Simulation summary

Task: estimate the GGA-PBEsol result for ordered SnCd3S3.5Se0.5 (P3m1, no. 156).
Answer: ΔE_f -0.48 eV/atom